DFT results

[GGA-PBEsol] (001) K2NiF4-type K2CoF4 surface (I4/mmm, no. 139), 19.6 Å slab: density of states within about 0.2 eV of the Fermi level = 0.698 states/eV per atom, spin polarisation near the Fermi level = -99.97 %, largest spin moment on one atom = 2.615 μB